Simulation summary

Task: estimate the Stillinger-Weber (force field) result for Hg8SeTe7 (space group Pmm2) (remark: without LO-TO splitting).
Answer: ω_max(Γ) 199 1/cm

Task: estimate the rVV10 result for C12H4F4Cl2O2 (space group P-1) (at 1 GPa) (remark: without LO-TO splitting).
Answer: ω_max(Γ) 3134 1/cm

Q: What does PBEsol give for Nb2VAu2 (space group No. 139) (remark: without LO-TO splitting)?
A: The ω_max(Γ) is 274 1/cm.

Q: What does PET-MAD-S 1.6 (machine-learned potential) give for B4AlP3Sb2 (space group No. 44) (remark: without LO-TO splitting)?
A: The ω_max(Γ) is 742 1/cm.

Task: estimate the BEEF-vdW result for Ba2LuBiO6 (space group No. 12) (remark: without LO-TO splitting).
Answer: ω_max(Γ) 633 1/cm

Task: estimate the HSEsol result for Ru5Mo3 (space group No. 123) (remark: without LO-TO splitting).
Answer: ω_max(Γ) 306 1/cm

Task: estimate the MACE-MPA-0 (machine-learned potential) result for PbHg5Se6 (space group C2/m) (remark: without LO-TO splitting).
Answer: ω_max(Γ) 182 1/cm

Q: What does SevenNet-0 (machine-learned potential) give for Zr6GaP2 (space group No. 189) (remark: without LO-TO splitting)?
A: The ω_max(Γ) is 298 1/cm.

Q: What does WC give for KCdBiBr6 (space group No. 149) (remark: without LO-TO splitting)?
A: The ω_max(Γ) is 170 1/cm.

Task: estimate the rVV10 result for C7H8N4Te (space group P21) (remark: without LO-TO splitting).
Answer: ω_max(Γ) 3161 1/cm

Q: What does EAM (force field) give for Pd5Ni7 (space group No. 65) (remark: without LO-TO splitting)?
A: The ω_max(Γ) is 263 1/cm.

Task: estimate the PBEsol result for Na2SrSe2 (space group No. 164) (remark: without LO-TO splitting).
Answer: ω_max(Γ) 191 1/cm

Task: estimate the r2SCAN+D3(BJ) result for C5H7N11O6 (space group P-1) (at 2 GPa) (remark: without LO-TO splitting).
Answer: ω_max(Γ) 3524 1/cm

Task: estimate the PET-OMat-S (machine-learned potential) result for ZrMoCN (space group No. 156) (remark: without LO-TO splitting).
Answer: ω_max(Γ) 708 1/cm

Q: What does MACE-MPA-0 (machine-learned potential) give for Pd8HgGe2 (space group No. 12) (remark: without LO-TO splitting)?
A: The ω_max(Γ) is 224 1/cm.

Q: What does MACE-MPA-0 (machine-learned potential) give for Fe2Ni5Zn (space group No. 139) (remark: without LO-TO splitting)?
A: The ω_max(Γ) is 254 1/cm.

Task: estimate the SevenNet-l3i5 (machine-learned potential) result for Ru2NiCu2Al5 (space group No. 8) (remark: without LO-TO splitting).
Answer: ω_max(Γ) 380 1/cm

Q: What does PET-OMat-S (machine-learned potential) give for La3Cu (space group No. 123) (remark: without LO-TO splitting)?
A: The ω_max(Γ) is 101 1/cm.

Task: estimate the MACE-MPA-0 (machine-learned potential) result for CoPdFe (space group Imm2) (remark: without LO-TO splitting).
Answer: ω_max(Γ) 201 1/cm

Task: estimate the MACE-MPA-0 (machine-learned potential) result for ErMoO4 (space group I41/amd) (remark: without LO-TO splitting).
Answer: ω_max(Γ) 832 1/cm

Q: What does r2SCAN give for a 2D form of Sn2PtS6 (remark: without LO-TO splitting)?
A: The ω_max(Γ) is 343 1/cm.

Q: What does WC give for Y2NiZn (space group P4/mmm) (remark: without LO-TO splitting)?
A: The ω_max(Γ) is 181 1/cm.

Q: What does PET-OMat-S (machine-learned potential) give for K2LaReN4 (space group No. 82) (remark: doubtful: it relaxed to a cell whose proportions differ from the given one's by over 8%; without LO-TO splitting)?
A: The ω_max(Γ) is 943 1/cm.

Q: What does r2SCAN give for Co2NiRuAl4 (space group No. 25) (remark: without LO-TO splitting)?
A: The ω_max(Γ) is 416 1/cm.